interstitial-type O defect near the boundary of non-crystalline HfO2 on non-crystalline In2O3 (6.8 Å into the amorphous In2O3 from interface 1, bonded to 1 In + 2 O at charge +2, bonded to 4 In at charge -2) was studied in DFT (r2SCAN) (remark: one site in one model; the glass itself may hold the carrier; the defect moves or rebonds away from this site; its depth differs with its charge; the same calculation in HSE06 missed its lab check), where its transition level above valence band of amorphous In2O3 (+2/0) equals 0.68 eV. Within HSE06 ΔSCF on r2SCAN+rVV10 geometries, a surface Hf atom (bonded to 3 F and 3 O, and to Cl of the adsorbate; 2.6 Å below the adsorbate-free surface's top heavy atom) beside intact adsorbed TiCl4 on amorphous HfO2 with 6.7 F per nm² (coverage 0.84 per nm²) (remark: its lab check passed, but had no case like this; one small patch, and a learned potential made the glass; the surface is metastable, as it has a lower form; a bond of the surface opens; less sure for a transition metal in a compound) is found to have a core-level Hf 4f7/2 binding-energy shift (relative to the substrate's own line) of 0.39 eV. An ordered monolayer of the alkyne C20H38 (R-C≡CH → RCC* + ½ H2, R = octadecyl) on bare Ir(111) (5.24 molecules per nm², 1 per cell) was studied in BEEF-vdW on rev-vdW-DF2 geometries (remark: not checked against measurements; a thicker slab probably binds a little more strongly), where its reaction energy per molecule (from the uncoated surface and the gas, negative if favourable) equals -2.38 eV. Within DFT (r2SCAN), an extra In atom in amorphous TiO2 (charge +3, mean over cells' lowest sites) (remark: this method missed its lab check; a learned potential made the glass) is found to have a distance from In to its nearest atom of 2.04 Å. The etch step H2O2(g) → H2O (near the surface, with no covalent bond to it) + O (on the site's own Si and its neighbour H), with the surface's Si-H (the named bond) parted (the first reaction of H2O2 near the Si-H end group's bond of (*Si)(*SiH)2SiH) on hydrogen-terminated silicon (110) with one Si-H bond per top-layer atom (1.25 nm² cell) was studied in RPBE//r2SCAN+rVV10 (remark: r2SCAN+rVV10 missed its lab check on barriers; another bond may react more easily), where its activation barrier (from the adsorbed state) equals 0.82 eV, its transition-state energy (relative to the separated reactants) equals 0.90 eV, its reverse barrier equals 4.72 eV and its overall barrier (largest rise from any state to a later one) equals 0.90 eV. H substituting for P in cubic ordered Ga0.25Al0.75P (No. 215) (an ordered alloy, in the growth that favours it most, with chemical potentials relative to the elements of -0.71 eV for H and -1.05 eV for P) was studied in r2SCAN with HSE06 band edges (remark: the defect may not keep this charge in a larger cell; an unsure finite-size correction; not checked against measurements), where its formation energy with Fermi level at valence band top (charge -3) equals 10.80 eV. A Zn atom (bonded to 4 O; 2.38 Å from the defect) at interstitial H (charge +1; as a hydroxyl; nearest metals Zn at 2.4 Å, In at 2.7 Å, In at 2.7 Å, In at 2.8 Å and Zn at 2.9 Å) in amorphous In-Ga-Zn oxide (In:Ga:Zn = 2:1:2) was studied in LAK on r2SCAN geometries (remark: such values missed their lab check; a learned potential made the glass), where its quadrupole coupling C_Q of ⁶⁷Zn equals 25.2 MHz. gaseous NbI4 (name: niobium tetraiodide) was studied in binary-encounter-Bethe (BEB) theory on G0W0 levels//ωB97X-D3(BJ) (remark: not checked against measurements), where its electron-impact ionization rate coefficient (Maxwellian electrons, kT = 2 eV) equals 1.7e-15 m³/s, its electron-impact ionization rate coefficient (Maxwellian electrons, kT = 3 eV) equals 1.1e-14 m³/s, its electron-impact ionization rate coefficient (Maxwellian electrons, kT = 5 eV) equals 6.1e-14 m³/s and its electron-impact ionization rate coefficient (Maxwellian electrons, kT = 10 eV) equals 2.5e-13 m³/s. Within PBEsol on rescaled r2SCAN geometries, a free-standing (010) slab, 0.4 nm thick, of orthorhombic Ru2Si (No. 62) (2 atomic layers, 300 K, current along [100]) (remark: not checked against measurements; very sensitive to the Fermi level) is found to have a ballistic conductance per width of 2.55 G₀/nm, a ballistic conductance per cross-sectional area of 0.496 ×10¹⁵ S/m², a ratio to the bulk's ballistic conductance per area of 0.963 and a ratio to the bulk's conductivity (at the same constant relaxation time) of 0.984. a single Al adatom at an A step (with a square microfacet) of Hf(0001) was studied in r2SCAN+rVV10 (remark: this method missed its lab check on metal adatoms; the program warned about an electronic state; the slab's magnetism may be an artefact), where its adsorption energy at the step's foot, from the free atom (negative if bound) equals -4.528 eV. Within DD-PBE0 on HSE06 geometries, a defect pair of Hf substituting for Ge and Hf substituting for Ge in hexagonal germanium dioxide (charge +1, spin 1/2, about C1 symmetry, nucleus: Hf with 5 O at 1.92 to 2.28 Å, part of the defect, 2.13 Å from the atom with the most spin) (remark: a lower, rearranged state exists; the isotropic part lacks core polarization) is found to have an isotropic ¹⁷⁷Hf hyperfine coupling a of -30.9 MHz and an axial ¹⁷⁷Hf hyperfine coupling b (A∥ = a + 2b) of -0.61 MHz. Se substituting for Sb in cubic ordered AlSb0.125As0.875 (No. 216) (an ordered alloy) was studied in DFT (r2SCAN), where its Bader charge of the Se atom (defect charge +1) equals -1.61 e. Within DFT (PBEsol), the band of the symmetric Sn-F stretch of F bonded to two Sn (6 modes per cell) on fluorinated rutile SnO2(110), with 4.7 terminal F and 4.7 bridging F per nm² (1.3 nm² cell) (remark: not checked against measurements) is found to have an infrared intensity (per cell, field normal to the surface) of 51 km/mol. Cd diffusion by exchange with a vacancy in orthorhombic ZrSi2 (zirconium disilicide) (No. 63) (on Si's site, paired with a vacancy of Si, axes c < a < b) was studied in RPBE on r2SCAN geometries (remark: the same calculation in r2SCAN missed its lab check), where its activation energy of diffusion at a fixed vacancy concentration equals 1.20 eV. cubic BAs (boron arsenide) (No. 216) (in shear on (110) along [001], other stresses relaxed) was studied in DFT (r2SCAN) (remark: not checked against measurements), where its engineering shear strain at the peak stress equals 24.5 %. a C dangling bond (backed by three C) near the interface of SiO2 on diamond(111) (0.9 Å into the diamond from interface 2) was studied in hybrid DFT (HSE06) (remark: one site in one model; this method failed its lab check on Si and SiC), where its vertical level above valence band of diamond (charge 0 to -1) equals 3.52 eV, its relaxation energy after the vertical transition (charge 0 to -1) equals 0.32 eV, its vertical level above valence band of diamond (charge -1 to 0) equals 2.84 eV, its relaxation energy after the vertical transition (charge -1 to 0) equals 0.36 eV and its mass-weighted displacement ΔQ between the charge states (0/-1) equals 0.7 amu^½ Å. H loss from CH2OH* to give HCHO* and H* on the Si-terminated (210) facet of HfSi (axis convention b < c < a) was studied in harmonic transition-state theory on r2SCAN+rVV10//rev-vdW-DF2 (remark: the same calculation in rev-vdW-DF2 missed its lab check on barriers), where its log10 of the forward rate constant in s⁻¹ (200 °C) equals 7.6, its log10 of the forward rate constant in s⁻¹ (300 °C) equals 8.5, its log10 of the forward rate constant in s⁻¹ (400 °C) equals 9.1 and its log10 of the backward rate constant in s⁻¹ (300 °C, per site at unit coverages) equals 0.7. Within DFT (r2SCAN), an O atom (bonded to 3 In and 1 Ga; 3.07 Å from the defect) at an O vacancy holding one H (charge +1; as H on metal; the missing O was bonded to 1 In and 2 Zn; nearest metals Zn at 1.9 Å, Zn at 2.0 Å, In at 2.1 Å, In at 3.3 Å and Ga at 3.4 Å) in In-Ga-Zn oxide (amorphous, 3:1:2 metal atomic ratio) (remark: such values missed their lab check; a learned potential made the glass) is found to have a quadrupole coupling C_Q of ¹⁷O of 3.45 MHz and a field-gradient asymmetry η of 0.41. Within DFT (r2SCAN), the Mn_Si substitutional defect at the coincidence interface formed by the Si-terminated (111) surfaces of CoSi2 and zinc-blende SiC (one solute atom per 1.10 nm², matched at 9:13 surface cells, rotated by 13.9°, SiC strained by 1.5% and 1.5%) (remark: this method missed its lab check; an idealized interface, with no sites tried inside the SiC) is found to have a Rice-Wang change in the work of separation per solute atom (negative if embrittling) (solute on the CoSi2 fracture surface) of -0.26 eV and a change in the work of separation per area (solute on the CoSi2 fracture surface) of -0.04 J/m². Within DFT (r2SCAN), Zr on Al's site next to a vacancy of Al in wurtzite AlN (P63mc) (charge -2) is found to have a Bader charge of N (one atom 3.5 Å from the defect's centre) of -2.29 e, a Bader charge of Al (mean over 2 atoms 4.0 Å from the defect's centre) of 2.40 e, a Bader charge of N (one atom 4.1 Å from the defect's centre) of -2.40 e, a Bader charge of Al (one atom 4.1 Å from the defect's centre) of 2.39 e and a Bader charge of Al (one atom 4.2 Å from the defect's centre) of 2.39 e. Within DFT (r2SCAN), a Ga atom (bonded to 4 O; 3.50 Å from the defect) at an O vacancy (charge +2; the missing O was bonded to 1 In and 3 Zn; nearest metals Zn at 2.0 Å, Zn at 2.0 Å, In at 2.4 Å, Zn at 2.5 Å and Zn at 2.9 Å) in In-Ga-Zn oxide (amorphous, 1:3:6 metal atomic ratio) (remark: such values missed their lab check; a learned potential made the glass) is found to have a quadrupole coupling C_Q of ⁷¹Ga of -8.4 MHz and a field-gradient asymmetry η of 0.56. the elementary step Ta(CH3)3Cl2* → Ta(CH3)3Cl* + Cl* on the Cl-precovered (7.9 per nm²) Si-terminated TaSi2(10-12) surface (1.53 nm² cell) was studied in rev-vdW-DF2 (remark: this method missed its lab check on clean surfaces' barriers; the layer has a lower arrangement that the search missed; the surface itself rearranges; counts from the reactant's rearranged layer; the top may be too high, as its layer is in a higher form than the reactant's; may include a further rebuilding of the surface; no saddle was found on the path), where its energy of the proposed path's top relative to the gas-phase reactant equals 0.80 eV. Within HSE06 on r2SCAN geometries, an O atom (bonded to 3 In and 1 Zn; 2.88 Å from the defect) at an O vacancy (charge 0; the missing O was bonded to 1 In, 1 Ga and 1 Zn; nearest metals Ga at 1.4 Å, Zn at 1.6 Å, In at 2.1 Å, Zn at 3.3 Å and Zn at 3.4 Å) in In-Ga-Zn oxide (amorphous, 5:1:3 metal atomic ratio) (remark: such values missed their lab check; a learned potential made the glass) is found to have a quadrupole coupling C_Q of ¹⁷O of 2.15 MHz. atomic H adsorbed on Si-terminated CoSi2(111) precovered with 3.4 acac per nm² (1.49 nm² cell, acac: acetylacetonate) was studied in rev-vdW-DF2 (remark: this method missed its lab check on clean surfaces; the surface itself rearranges; the layer rearranges into a lower form than its reference), where its formation energy (against H2(g)) equals -0.24 eV. Within DFT (PBEsol), Ti36Si54N10 as a non-crystalline solid (melt-quenched) (remark: a learned potential made the glass) is found to have a density of 4.02 g/cm³. loss of one I atom from adsorbed SiClI2 to the surface, forming SiClI* and I*, on Si-terminated Mo5Si3(110) was studied in harmonic transition-state theory on optB88-vdW//rev-vdW-DF2 (remark: the same calculation in rev-vdW-DF2 missed its lab check on barriers; further bonds break past the saddle), where its log10 of the forward rate constant in s⁻¹ (200 °C) equals 11.1, its log10 of the forward rate constant in s⁻¹ (300 °C) equals 11.4, its log10 of the forward rate constant in s⁻¹ (400 °C) equals 11.6 and its log10 of the backward rate constant in s⁻¹ (300 °C, per site at unit coverages) equals 2.3. Within DD-PBE0 on HSE06 geometries, Be on Ga's site next to Si on Ga's site in beta-Ga2O3 (C2/m) (charge +1, spin 1/2, on the Ga site with 4 O at a mean 1.84 Å and the Ga site with 4 O at a mean 1.84 Å, about Cs symmetry, nucleus: O with 1 Be at 2.04 Å and 2 Ga at 2.06 Å, with the most spin) is found to have an isotropic ¹⁷O hyperfine coupling a of -52.6 MHz, an axial ¹⁷O hyperfine coupling b (A∥ = a + 2b) of -135 MHz, a quadrupole coupling eQVzz/h of ¹⁷O of -14.3 MHz and a net spin on the atom (in its Voronoi cell) of 0.925 electrons. Within DFT (r2SCAN), As substituting for O in ZnO (zinc oxide) (net spin 1 μB at charge 0 and 0 μB at charge -1) (remark: this method missed its lab check) is found to have a transition level above valence band (0/-1) of 1.14 eV and a transition level below conduction band (0/-1) of 0.12 eV. Experimentally, ZnO (P63mc) has a defect level above the valence band of 0.18 eV (for As, acceptor, activation energy) and a defect level above the valence band of 115 meV (for As, As-related acceptor, shallower of two, photoluminescence). Within rev-vdW-DF2, dissociation of adsorbed Si3H8 into adsorbed SiH3SiH2 and SiH3 on the Si-terminated (111) surface of C54 TiSi2 carrying 3.7 N(CH3)2 per nm² (1.36 nm² cell) (remark: this method missed its lab check on clean surfaces' barriers; the layer rearranges into a higher form than its reference, and a lower one may exist; a lower path, on which other bonds change too, may exist; any barrier to entering the layer is left out) is found to have an energy of the transition state relative to the gas-phase reactant of 0.87 eV. Within r2SCAN on HSE06 geometries, Os substituting for Si in β-silicon nitride (charge +1, spin 1/2, about Cs symmetry, nucleus: Si with 4 N at 1.73 Å, 5.36 Å from the atom with the most spin, mean of 2 alike) (remark: the isotropic part lacks core polarization) is found to have an isotropic ²⁹Si hyperfine coupling a of -3.05 MHz and an axial ²⁹Si hyperfine coupling b (A∥ = a + 2b) of -0.38 MHz. Ni-site La in amorphous Ni50Ta50 (mean over sites) was studied in DFT (r2SCAN) (remark: a learned potential made the glass), where its Bader charge of La equals 0.52 e, its Bader volume of La equals 18.6 Å³, its magnetic moment of La equals 0 μB and its distance from La to its nearest atom equals 2.50 Å. A Cl atom (in Cl3Si; bonded to Si, and to Pt of the surface) of reacted SiHCl3 (split into Cl3Si (on Pt) and H (on Pt)) on clean Pt(111) (coverage 0.94 per nm²) was studied in r2SCAN+rVV10 (remark: other products may be lower), where its bond length Cl-Si equals 2.11 Å, its bond length Cl-Pt (to the surface) equals 2.71 Å and its height above the adsorbate-free surface's top heavy atom equals 2.7 Å.